Neutral antisite gallium on the platinum sublattice in LaPtGaN in P4/nmm, tetragonal (32-atom supercell, referenced to the pure elements) was studied in OFR2 (remark: doubtful: it includes the strain energy of another functional's geometry), where its defect formation energy equals 1.09 eV. BaAg2Ge2 in I4/mmm, tetragonal was studied in optPBE-vdW, where its computed band gap equals 0.00 eV. A neutral Ba vacancy (14-fold site) in Ba5Sb3 in P63/mcm (32-atom cell, Sb-rich) was studied in DFT (PBEsol), where its defect formation energy equals -0.63 eV. Within r²SCAN+rVV10, a neutral Fe-on-Pd antisite (next to 12 Pd) in FePd7 in Fm-3m (32-atom cell) is found to have a density of states within about 0.4 eV of the Fermi level of 0.881 states/eV per atom, a spin polarisation near the Fermi level of -43.97 %, a net spin moment of the cell of 26.54 μB and a largest spin moment on one atom of 3.621 μB. InSn(001) in Pmmn, orthorhombic (thickness t = 6.7 Å) was studied in DFT-LDA (remark: doubtful: it includes the strain energy of another functional's geometry), where its surface energy equals 0.39 J/m². Within hybrid DFT (HSE06), ordered AlP0.6As0.4 in C2, monoclinic (remark: doubtful: it includes the strain energy of another functional's geometry) is found to have an energy of formation of -0.69 eV per atom. CdGa2SnO6(001) in C2/c, monoclinic (thickness t = 11.1 Å) was studied in DFT-LDA (remark: doubtful: it includes the strain energy of another functional's geometry), where its surface energy equals 1.27 J/m². AlZn5SeTe5 in Aem2, orthorhombic (mid pair) was studied in hybrid DFT (HSE06) (remark: doubtful: it includes the strain energy of another functional's geometry), where its interaction energy of the pair (negative for attraction) equals 0.074 eV.